Calculated properties

According to PET-OMat-S (machine-learned potential), Ag5Cu3 in P4/mmm has a minimum optical phonon frequency ω_min at the Γ point (imaginary modes negative) of 46.37 cm⁻¹. According to MACE-MPA-0 (machine-learned potential), MgCdZn3Se5 in Imm2 has a minimum optical phonon frequency ω_min at the Γ point (imaginary modes negative) of 39.33 cm⁻¹. According to GGA-PBEsol, InTiF5 in Imm2 has a minimum optical phonon frequency ω_min at the Γ point (imaginary modes negative) of 20.58 cm⁻¹, a one-third of the trace of the high-frequency dielectric tensor of 3.053 and a long-wavelength index of refraction (isotropic average) of 1.747. At the r²SCAN level, Ca2CoNiIn4 in Amm2 (on the lattice of Ca2NiAuIn4) shows a minimum optical phonon frequency ω_min at the Γ point (imaginary modes negative) of 70.55 cm⁻¹.